Computed values

Formula, Space group, Case, Functional, Remark, Result, lab value
MgCd2S2Se, No. 44, at 2 gigapascals, HSE06, -, lowest q = 0 optical phonon frequency ν_opt (minus sign if imaginary) 50.29 cm⁻¹, -
Y2HfC3, I4/mmm, -, PBEsol, -, lowest q = 0 optical phonon frequency ν_opt (minus sign if imaginary) 127.3 cm⁻¹; ρph(300 K) in the ab plane 14.82 μΩ-cm; phonon-limited resistivity along the c axis at room temperature 20.58 μΩ-cm; EPC constant λ 0.576; electron mean free path at room temperature 5.696 nm, -
Zr6CuIn, No. 200, -, HSE12, -, lowest q = 0 optical phonon frequency ν_opt (minus sign if imaginary) 82.71 cm⁻¹, -
Rb4H4TeS3, No. 8, -, PBEsol, -, lowest q = 0 optical phonon frequency ν_opt (minus sign if imaginary) 29.57 cm⁻¹, -
Y4Ru3Pd, No. 123, -, PBEsol, -, lowest q = 0 optical phonon frequency ν_opt (minus sign if imaginary) 97.22 cm⁻¹; ρph(300 K) in the ab plane 7.454 μΩ-cm; phonon-limited resistivity along the c axis at room temperature 7.034 μΩ-cm; EPC constant λ 0.171; electron mean free path at room temperature 18.11 nm, -
Ba3Mg3AsP2H3, No. 146, -, r2SCAN, -, "lowest q = 0 optical phonon frequency ν_opt (minus sign if imaginary) 69.49 cm⁻¹; orientationally averaged electronic relative permittivity εr,∞ 6.912; static refractive index n(0) averaged over directions 2.629; signed birefringence (nε − nω) -0.062", -
InAl3NSb3, No. 160, -, PET-OMat-S (machine-learned potential), -, lowest q = 0 optical phonon frequency ν_opt (minus sign if imaginary) 62.83 cm⁻¹, -
SrZnSi, No. 194, keeping the BaZnSi lattice, MACE-MPA-0 (machine-learned potential), -, lowest q = 0 optical phonon frequency ν_opt (minus sign if imaginary) 66.02 cm⁻¹, -
SrGa2O4 (strontium gallate), No. 62, -, HSE06, -, lowest q = 0 optical phonon frequency ν_opt (minus sign if imaginary) 85.10 cm⁻¹, -
Sr2ZnO2Cl2, No. 139, -, SevenNet-l3i5 (machine-learned potential), -, lowest q = 0 optical phonon frequency ν_opt (minus sign if imaginary) 83.54 cm⁻¹, -
Sc2InYN4, R3m, -, PBEsol, -, "lowest q = 0 optical phonon frequency ν_opt (minus sign if imaginary) 99.50 cm⁻¹; orientationally averaged electronic relative permittivity εr,∞ 10.01; directionally averaged lattice thermal conductivity κL at room temperature 8.802 W/m-K; phonon thermal conductivity perpendicular to the c-axis at room temperature 10.47 W/m-K; mean κ_lat of the monoisotopic crystal at room temperature 8.807 W/m-K; static refractive index n(0) averaged over directions 3.164", -
Nb2CrFe, No. 225, -, r2SCAN, -, lowest q = 0 optical phonon frequency ν_opt (minus sign if imaginary) 230.0 cm⁻¹, -
laitakarite (Bi4Se2S), -, -, HSE06+D3(BJ), -, lowest q = 0 optical phonon frequency ν_opt (minus sign if imaginary) 29.40 cm⁻¹, -
MnFeZn4, No. 123, -, SevenNet-l3i5 (machine-learned potential), -, lowest q = 0 optical phonon frequency ν_opt (minus sign if imaginary) 24.39 cm⁻¹, -
MnFe2Ga3, No. 65, -, PET-OMat-S (machine-learned potential), -, lowest q = 0 optical phonon frequency ν_opt (minus sign if imaginary) 92.80 cm⁻¹, -
CsRbHCl, R3m, "+1.6% biaxial strain in the (0001) plane, other dimensions held", HSE06, -, lowest q = 0 optical phonon frequency ν_opt (minus sign if imaginary) 44.85 cm⁻¹, -
YSc6AlN8, No. 65, -, PBEsol, -, lowest q = 0 optical phonon frequency ν_opt (minus sign if imaginary) 154.3 cm⁻¹, -
Nb2Co, I4/mcm, -, PET-OMat-S (machine-learned potential), -, lowest q = 0 optical phonon frequency ν_opt (minus sign if imaginary) 134.1 cm⁻¹, -
MoRu2Ni2, No. 107, under +4.5% shear between [001] and [110], PET-OMat-S (machine-learned potential), -, lowest q = 0 optical phonon frequency ν_opt (minus sign if imaginary) 105.2 cm⁻¹, -
CuNb2Sb3, No. 115, -, r2SCAN, -, lowest q = 0 optical phonon frequency ν_opt (minus sign if imaginary) 90.17 cm⁻¹, -
Ca3NSb, No. 194, -, r2SCAN, -, lowest q = 0 optical phonon frequency ν_opt (minus sign if imaginary) 58.31 cm⁻¹, -
MgScRhSn, F-43m, -, PET-OMAD-S (machine-learned potential), -, lowest q = 0 optical phonon frequency ν_opt (minus sign if imaginary) 59.39 cm⁻¹, -
Ag5Cu, No. 47, -, HSE06, -, lowest q = 0 optical phonon frequency ν_opt (minus sign if imaginary) 38.05 cm⁻¹, -
Pd3TeS3Se2, No. 156, keeping the Pt3TeS3Se2 lattice, r²SCAN+D3(BJ), -, lowest q = 0 optical phonon frequency ν_opt (minus sign if imaginary) 24.71 cm⁻¹, -
NaLi2P, No. 160, -, MACE-MPA-0 (machine-learned potential), -, lowest q = 0 optical phonon frequency ν_opt (minus sign if imaginary) 108.5 cm⁻¹, -
Na2SnTeO6, No. 146, -, SevenNet-l3i5 (machine-learned potential), -, lowest q = 0 optical phonon frequency ν_opt (minus sign if imaginary) 128.7 cm⁻¹, -
L12 Fe3Pt, Pm-3m, "+3% biaxial strain in the (111) plane, other dimensions held", MEAM (force field), -, lowest q = 0 optical phonon frequency ν_opt (minus sign if imaginary) 125.6 cm⁻¹, -
orthorhombic vanadia, No. 59, (100) plane strained biaxially by -1.5%, r2SCAN, -, "lowest q = 0 optical phonon frequency ν_opt (minus sign if imaginary) 62.00 cm⁻¹; orientationally averaged electronic relative permittivity εr,∞ 5.108; static refractive index n(0) averaged over directions 2.260", "unstrained V2O5 (Pmmn): electronic permittivity 4, refractive index 2.42"
MgLaNi2P2, No. 164, -, HSE06, -, lowest q = 0 optical phonon frequency ν_opt (minus sign if imaginary) 117.4 cm⁻¹, -
MgZn2Te3, No. 156, -, PBEsol, -, lowest q = 0 optical phonon frequency ν_opt (minus sign if imaginary) 33.84 cm⁻¹, -
TiCo2Al2, No. 139, at 4 gigapascals, MACE-MPA-0 (machine-learned potential), doubtful: it relaxed to a cell whose proportions differ from the given one's by over 8%, lowest q = 0 optical phonon frequency ν_opt (minus sign if imaginary) 172.9 cm⁻¹, -
PtAu3, No. 123, keeping the NiAu3 lattice, MACE-MPA-0 (machine-learned potential), -, lowest q = 0 optical phonon frequency ν_opt (minus sign if imaginary) 80.54 cm⁻¹, -